Computed values

With DFT-LDA, we obtain for TiTaSi₂ (space group Pmm2, no. 25) a ΔHf of -0.46 eV per atom.
With DFT-LDA, we obtain for InGaAl2O6 (space group R3) (remark: doubtful: it includes the strain energy of another functional's geometry) a ΔHf of -2.60 eV per atom.